DFT results

r2SCAN+U shifted to the HSE06 gap gives GeVF4 [Pmn21] an index of refraction for a-polarized light (589 nm) of 1.72, a refractive index at 589 nm for light polarized along b of 1.72 and a refractive index nc at 589 nm of 1.74.
r2SCAN shifted to the HSE06 gap predicts that Pb3Ho2Sn3S12 [Pmc2_1, no. 26] has an index of refraction for a-polarized light (589 nm) of 3.19, a refractive index at 589 nm for light polarized along b of 3.33 and a refractive index nc at 589 nm of 3.37.
r2SCAN+U+rVV10 shifted to the HSE06 gap gives CsMgNiCl6 [C2, no. 5] a refractive index at 589 nm for light polarized along b of 1.02, a n(589 nm) at 37° from the a axis of 1.16 and a RI at 589 nm (34° from the c axis) of 1.66.
r2SCAN shifted to the HSE06 gap gives CsRbBi2O4 [C2, no. 5] a refractive index at 589 nm for light polarized along b of 1.94, a RI at 589 nm (almost normal to the bc plane) of 1.99 and a RI at 589 nm (5° from the c axis) of 2.13.
r2SCAN shifted to the HSE06 gap gives Rb2CaTa2O7 [I4/mmm, no. 139] an ordinary refractive index at 589 nm of 1.96 and a refractive index nc at 589 nm of 2.02.
r2SCAN+rVV10 shifted to the HSE06 gap predicts that C10H10O4 [P-1, no. 2] has a n(589 nm) at 29° from the a axis of 1.76, a RI at 589 nm (6° from the c axis) of 2.11 and a refractive index at 589 nm in a direction 19° from the b axis of 2.30.
r2SCAN shifted to the HSE06 gap gives ordered Cd0.5Zn0.5S [P3m1, no. 156] an ordinary refractive index at 589 nm of 2.40 and a refractive index nc at 589 nm of 2.45.
r2SCAN+rVV10 shifted to the HSE06 gap predicts that Ta(NH3)3F5 [P2_1/c, no. 14] has a refractive index along a* (λ = 589 nm) of 1.59, a refractive index nc at 589 nm of 1.60 and a refractive index at 589 nm for light polarized along b of 1.60.
r2SCAN+rVV10 shifted to the HSE06 gap gives C15H12F2N4O [P-1, no. 2] a refractive index at 589 nm in a direction 31° from the b axis of 1.55, a RI at 589 nm (almost normal to the bc plane) of 1.98 and a RI at 589 nm (31° from the c axis) of 2.32.
r2SCAN+rVV10 shifted to the HSE06 gap predicts that C27H28AsI2PPd [P1, no. 1] has a refractive index at 589 nm in a direction 40° from the b axis of 1.89, a RI at 589 nm (47° from the c axis) of 2.05 and a n(589 nm) at 37° from the a axis of 2.07.
r2SCAN shifted to the HSE06 gap gives Rb2PbHgO4 [C2, no. 5] a n(589 nm) at 6° from the a axis of 2.00, a refractive index at 589 nm for light polarized along b of 2.02 and a refractive index at 589 nm for light polarized nearly perpendicular to the ab plane of 2.25.
r2SCAN shifted to the HSE06 gap predicts that Na3AlP2 [Ibam, no. 72] has an index of refraction for a-polarized light (589 nm) of 2.74, a refractive index at 589 nm for light polarized along b of 2.77 and a refractive index nc at 589 nm of 2.87.
r2SCAN+rVV10 shifted to the HSE06 gap predicts that RbBiAuCl6 [C2] has a n(589 nm) at 41° from the a axis of 1.82, a refractive index at 589 nm in a direction 36° from the b axis of 1.94 and a refractive index at 589 nm in a direction 54° from the b axis of 1.96.
r2SCAN+rVV10 shifted to the HSE06 gap predicts that Pb(NH3)2F2 [C2/m, no. 12] has a refractive index at 589 nm for light polarized along b of 1.63, a refractive index at 589 nm for light polarized nearly perpendicular to the ab plane of 1.65 and a n(589 nm) at 4° from the a axis of 1.74.
r2SCAN shifted to the HSE06 gap gives CaAsO2Cl [P2_1/m, no. 11] a n(589 nm) at 26° from the a axis of 1.81, a RI at 589 nm (11° from the c axis) of 1.91 and a refractive index at 589 nm for light polarized along b of 1.99.
r2SCAN+U+rVV10 shifted to the HSE06 gap predicts that SrIn2CrBr6 [P-1, no. 2] has a RI at 589 nm (51° from the c axis) of 1.97, a n(589 nm) at 38° from the a axis of 2.01 and a refractive index at 589 nm in a direction 31° from the b axis of 2.02.
r2SCAN+rVV10 shifted to the HSE06 gap gives C18H28N2Si2 [P-1, no. 2] a RI at 589 nm (23° from the c axis) of 1.58, a n(589 nm) at 22° from the a axis of 1.78 and a refractive index at 589 nm in a direction 34° from the b axis of 2.02.
r2SCAN+rVV10 shifted to the HSE06 gap predicts that KBa3US6 [R-3c, no. 167] has an ordinary refractive index at 589 nm of 2.33 and a refractive index nc at 589 nm of 2.28.
r2SCAN shifted to the HSE06 gap predicts that Na2ZnTi3O8 [R3m, no. 160] has an ordinary refractive index at 589 nm of 2.16 and a refractive index nc at 589 nm of 1.89.
r2SCAN+rVV10 shifted to the HSE06 gap predicts that C8H6Cl2Cu2N4 [P2_1/c, no. 14] has a RI at 589 nm (18° from the c axis) of 2.07, a refractive index at 589 nm for light polarized along b of 2.54 and a n(589 nm) at 43° from the a axis of 2.05.
r2SCAN shifted to the HSE06 gap predicts that K4TlF5 [Immm, no. 71] has an index of refraction for a-polarized light (589 nm) of 1.59, a refractive index at 589 nm for light polarized along b of 1.59 and a refractive index nc at 589 nm of 1.57.
r2SCAN shifted to the HSE06 gap predicts that Na3SmTb2S6 [C2/m, no. 12] has a refractive index along c* at a wavelength of 589 nm of 2.24, an index of refraction for a-polarized light (589 nm) of 2.38 and a refractive index at 589 nm for light polarized along b of 2.38.
r2SCAN shifted to the HSE06 gap gives Li4AlNbO6 [C2, no. 5] a refractive index at 589 nm for light polarized nearly perpendicular to the ab plane of 1.90, a refractive index at 589 nm for light polarized along b of 1.97 and a n(589 nm) at 3° from the a axis of 1.98.
r2SCAN+rVV10 shifted to the HSE06 gap gives Ca2ZnBi2 [Cmc2_1, no. 36] an index of refraction for a-polarized light (589 nm) of 4.80, a refractive index at 589 nm for light polarized along b of 4.86 and a refractive index nc at 589 nm of 4.61.